Computed values

oxygen vacancy (V_O) close to the interface between amorphous SiO₂ and amorphous InGaZnO₄, 2.2 Å into the amorphous InGaZnO4 from interface 1 by HISS (remark: one site in one model; the glass itself may hold the carrier; a lower structure may be missing; the same calculation in HSE06 missed its lab check) => +2/0 trap level above the valence band edge of amorphous InGaZnO₄ 3.15 eV
wurtzite-type Zn₀.₆₇Mg₀.₃₃O with strontium substituted on 4.17% of the cation sites, stress-free, one quasi-random Zn30Mg16Sr2O48 cell by DFT-LDA (remark: the same calculation in r2SCAN+rVV10 missed its lab check) => ε_∞,⊥ 3.98, ε_∞,∥ 4.06
TaBr5 adsorbed on hydroxylated α-Al2O3(0001), with 15.3 bridging OH per nm², coverage 0.73 per nm², intact by r²SCAN+rVV10 (remark: at best metastable, as a reacted form is lower in r2SCAN+rVV10; a bond of the surface opens) => Bader net charge on the adsorbed molecule or its fragments -0.18 e, vacuum level shift upon adsorption 1.90 eV
W(CH₃)₃(ads) on Si-terminated WSi₂(112), tetragonal phase by rev-vdW-DF2 (remark: some starts fell apart, so it may be short-lived) => d(W_ads–Si_surf), shortest 2.49 Å, shortest W(adsorbate)–W(surface) bond length 2.51 Å, d(C_ads–Si_surf), shortest 1.96 Å, max. W-C bond length (adsorbate) 2.60 Å, W–H bond length in the adsorbate 2.14 Å
the gas-phase dissociative electron attachment e⁻ + W(CO)4(CNMe) → W(CO)4 + CNMe⁻ (as loosely held pieces), CNMe: methyl isocyanide by ωB97M-V//ωB97X-D3(BJ) (remark: not checked against measurements) => 0 K thermochemical threshold energy 2.29 eV
a 4-atom Sb cluster on bare TiN(100), lowest form found, unreacted with the surface by DFT (PBEsol) (remark: the same calculation in r2SCAN+rVV10 missed its lab check) => energy released per atom when isolated adatoms aggregate into the cluster (positive if exothermic) 0.24 eV, energy to remove one atom from the cluster as an isolated adatom 0.54 eV, E_b/n relative to isolated gas-phase atoms (positive = bound) 3.04 eV, dissociation energy into adsorbed 2-atom and 2-atom clusters 1.56 eV
clean β-Si₃N₄(0001) surface, band of the C-H stretch of CH3 bonded to N (the highest in wavenumber of 3 such; one mode per cell) at the reacting site after the step Hf(NEtMe)4 → Hf(NEtMe)3* + NEtMe*, 1.5 nm² cell by rev-vdW-DF2 (remark: the product may have lower forms) => avg. bond length (stretching bonds) 1.098 Å
reduced-density amorphous InGaZnO₄ (ρ = 5.24 g cm⁻³), O atom (neighbours Ga at 1.87 Å (which has 5 O), Zn at 1.96 Å (4 O), In at 2.10 Å (5 O)), defect-free, quenched sample 4 by HSE06 ΔSCF on r²SCAN geometries (remark: not checked against measurements; a learned potential made the glass) => oxygen 1s core-level binding energy minus its mean value in the film without defects -0.49 eV
layered hexagonal (held flat) GaN with B on 4.17% of the cation sites, clamped to the wurtzite phase's (0001) plane at -2% biaxial strain, one quasi-random Ga46B2N48 cell by DFT (PBEsol) (remark: not checked against measurements) => a-axis lattice constant 3.093 Å, unit-cell edge c 5.610 Å
amorphous In-Zn-O (In:Zn = 2:1) containing one interstitial N₂ molecule, at a site beside a void where it rests at charge 0 as an N2 molecule, with N bonded to Zn at 2.32 Å, and N bonded to no metal, Fermi level at the conduction band minimum, against N2 gas by DFT (r2SCAN) (remark: a learned potential made the glass; not checked against measurements; without dispersion; one site in one model) => ΔE_f (charge 0) 1.05 eV
otherwise H-passivated Si(001)-2×1 surface, reaction GeH2* → Ge* + H2(g) (elimination from an adsorbed fragment; the group's H leaves with one of its own H atoms) bridging neighbouring atoms of two dimers in one row (Si and Si), 2.36 nm² cell by transition-state theory on ωB97M-V//r²SCAN+rVV10 (remark: not checked against measurements) => decadic logarithm of the kinetic constant for passing over the barrier, k in s⁻¹, at 400 °C 0.8, decadic logarithm of the kinetic constant for passing over the barrier, k in s⁻¹, at 600 °C 3.8, decadic logarithm of the kinetic constant for passing over the barrier, k in s⁻¹, at 800 °C 5.7, decadic logarithm of the kinetic constant for passing over the barrier, k in s⁻¹, at 1000 °C 7.0
amorphous SiO2 with 4.1 OH per nm², reaction O-H* + Hf(OtBu)4 → O-Hf(OtBu)3* + tBuOH (Hf(OtBu)4 = tetrakis(tert-butoxo)hafnium) at a full inhibitor layer of acetic acid (bound by AcOH + OH* → C2H3O2* + H2O; 3.4 per nm²), less one molecule per cell,, 1.45 nm² cell, gas at 10 Pa by transition-state theory on rev-vdW-DF2//r²SCAN+rVV10 (remark: not checked against measurements; an unconfirmed saddle; one patch of a glass that a learned potential made; the separated products may be too high; the slab has a lower form; with estimated vibrations) => log₁₀ of the net reaction rate per surface site (s⁻¹) at 150 °C, side reactions ignored 0.3, log₁₀ of the net reaction rate per surface site (s⁻¹) at 250 °C, side reactions ignored -1.0, log₁₀ of the net reaction rate per surface site (s⁻¹) at 350 °C, side reactions ignored -1.8